Calculated properties

| formula | case | method | remark | stable charge state across the a-In2O3 band gap [e] |
|---|---|---|---|---|
| substitutional tin (Sn_In) near the interface in an amorphous HfO2-on-In2O3 stack, both layers amorphous | a-In2O3 side of interface 1, d = 6.6 Å | HSE06 | one site in one model; shallow levels aren't counted | 1 |